DFT results

Q: What does HSE06 give for C6H13Cl2NO2PtS in P-1?
A: The computed smallest direct band-gap energy Eg,dir is 4.69 eV, the computed Eg (with SOC) is 4.51 eV and the computed smallest direct gap including spin–orbit coupling (SOC) is 4.60 eV.

Task: estimate the HSE06 result for Mn2Cu2O7 in C2/c, monoclinic.
Answer: computed bandgap 2.5 eV

Task: estimate the r2SCAN+U result for V4Mn3Cs3O16 in P-1, triclinic.
Answer: 24 component of the elastic stiffness tensor in Voigt notation -3.2 GPa, 25 component of the elastic stiffness tensor in Voigt notation 1.5 GPa, 26 component of the elastic stiffness tensor in Voigt notation -0.2 GPa, 34 component of the elastic stiffness tensor in Voigt notation -5.2 GPa, 35 component of the elastic stiffness tensor in Voigt notation 6.3 GPa and 36 component of the elastic stiffness tensor in Voigt notation -4.4 GPa

Task: estimate the r²SCAN result for BaF4 in P21/m, monoclinic.
Answer: Ba 5p orbital occupancy per atom 6.0, barium 5p band centre (filled states only, valence band top at zero) -8.54 eV, F 2p orbital occupancy per atom 5.4 and fluorine 2p band centre (filled states only, valence band top at zero) -1.76 eV

Task: estimate the r²SCAN result for AcBa2KO4 in P2/m, monoclinic.
Answer: electron DOS effective mass 0.71 m₀, effective conduction band density of states (300 K) 1.5e+19 per cm³, energy separation to the next conduction band 1.51 eV, hole effective mass 1.2 m₀, m*_DOS,h 3.0 m₀ and effective density of states in the valence band at 300 K 1.3e+20 per cm³

Q: What does r2SCAN+U give for Mn4MgO4F6 in P1, triclinic?
A: The convex hull distance ΔE_hull is 75 meV atom⁻¹ and the mass density is 4.07 g/cm³.

Q: What does r²SCAN give for PuNa2O3 in C2/c, monoclinic?
A: The effective density of states in the valence band at 300 K is 3.3e+20 per cm³, the E(VB) − E(VB−1) in the spin channel of the valence-band maximum is 0.00 eV and the splitting between the highest spin-up and highest spin-down valence states is 2.22 eV.

Task: estimate the r2SCAN+U+rVV10 result for MnNaRbBr4 in P21/m, monoclinic.
Answer: formation enthalpy -1.6 eV/atom

Task: estimate the r2SCAN+U result for CrScTeO6 in P-31c, trigonal.
Answer: bulk modulus B 179 GPa

Task: estimate the r²SCAN result for FeMn3N in Pm-3m, cubic.
Answer: ε1 at 633 nm 3.4 and imaginary dielectric function ε2(633 nm) 18

Task: estimate the r2SCAN+rVV10 result for C5H18B9N in P-1.
Answer: convex hull distance ΔE_hull 200 meV atom⁻¹, E_coh 4.38 eV/atom and mass density 1.11 g/cm³

Q: What does r2SCAN+rVV10 give for C15H20O4 in P21?
A: The formation enthalpy is -0.3 eV/atom.

Q: What does HSE06 give for Li3Fe2TiO6 in P-1?
A: The highest Fe on-site moment magnitude within atom-centered spheres is 3.74 μB and the highest O on-site moment magnitude within atom-centered spheres is 0.10 μB.

Q: What does r²SCAN give for InScS3 in Cmc21, orthorhombic?
A: The non-SOC r2SCAN band gap is 1.99 eV.

Q: What does r2SCAN+rVV10 give for HfCe2K2S6 in C2/m, monoclinic?
A: The total magnetic moment per atom is 0.2 μ_B/atom.

Task: estimate the r²SCAN result for Sc6Ge2SeS3 in C2/m, monoclinic.
Answer: V/N 19 Å³ per atom